First-principles data

Formula & Symmetry & Method & Remark & d$_{23}$ (SHG) [pm/V] & d$_{31}$ (SHG) [pm/V] & d$_{12}$ (SHG) [pm/V] & d$_{13}$ (SHG) [pm/V] \\
\hline
FeSi$_4$P$_4$ & P1 & r²SCAN & signs depend on the cell's orientation & -6.97 & -6.57 & -3.15 & 0.74 \\